Simulation summary

DFT-r2SCAN run on SrMgZn in P4/nmm finished: unscreened Drude plasma energy = 4.96 eV, lowest bare plasma energy over all polarisations = 2.66 eV, lowest plasmon energy = 10.30 eV, localised surface plasmon Q factor (−ε1/ε2) for 633 nm light = 1.1, percentage of solar radiation absorbed by an opaque slab = 28 %, light transmittance τv of a 10 nm layer = 40 %
DFT-r2SCAN run on NiPdGa in Cm finished: unscreened Drude plasma energy = 4.95 eV, lowest bare plasma energy over all polarisations = 3.36 eV, lowest plasmon energy = 15.53 eV, localised surface plasmon Q factor (−ε1/ε2) for 633 nm light = 0.36, percentage of solar radiation absorbed by an opaque slab = 38 %, light transmittance τv of a 10 nm layer = 26 %
DFT-r2SCAN run on MnCo2Ru in P4/mmm finished: unscreened Drude plasma energy = 4.03 eV, lowest bare plasma energy over all polarisations = 3.94 eV, lowest plasmon energy = 22.41 eV, percentage of solar radiation absorbed by an opaque slab = 35 %, light transmittance τv of a 10 nm layer = 9 %, hyperbolic spectral bandwidth Δ(ħω) = 0.00 eV
DFT-r2SCAN run on V2Cr3 in I4/mmm finished: unscreened Drude plasma energy = 4.97 eV, lowest bare plasma energy over all polarisations = 3.46 eV, lowest plasmon energy = 10.32 eV, percentage of solar radiation absorbed by an opaque slab = 43 %, light transmittance τv of a 10 nm layer = 13 %, hyperbolic spectral bandwidth Δ(ħω) = 0.00 eV
DFT-r2SCAN run on Y4Rh3In in P4/mmm finished: unscreened Drude plasma energy = 5.16 eV, lowest bare plasma energy over all polarisations = 5.05 eV, lowest plasmon energy = 11.35 eV, localised surface plasmon Q factor (−ε1/ε2) for 633 nm light = 0.18, percentage of solar radiation absorbed by an opaque slab = 42 %, light transmittance τv of a 10 nm layer = 44 %
DFT-r2SCAN run on Zr2CoIr3Si4 in P-4m2 finished: unscreened Drude plasma energy = 3.74 eV, lowest bare plasma energy over all polarisations = 2.96 eV, lowest plasmon energy = 21.42 eV, percentage of solar radiation absorbed by an opaque slab = 45 %, light transmittance τv of a 10 nm layer = 24 %, hyperbolic spectral bandwidth Δ(ħω) = 0.00 eV
DFT-r2SCAN run on Ca3ScPd4 in P4/mmm finished: unscreened Drude plasma energy = 4.68 eV, lowest bare plasma energy over all polarisations = 4.38 eV, lowest plasmon energy = 9.96 eV, localised surface plasmon Q factor (−ε1/ε2) for 633 nm light = 1.2, percentage of solar radiation absorbed by an opaque slab = 32 %, light transmittance τv of a 10 nm layer = 49 %
DFT-r2SCAN run on Sc3Zn5 in I4/mmm finished: unscreened Drude plasma energy = 3.20 eV, lowest bare plasma energy over all polarisations = 2.82 eV, lowest plasmon energy = 13.56 eV, percentage of solar radiation absorbed by an opaque slab = 44 %, light transmittance τv of a 10 nm layer = 26 %, hyperbolic spectral bandwidth Δ(ħω) = 0.00 eV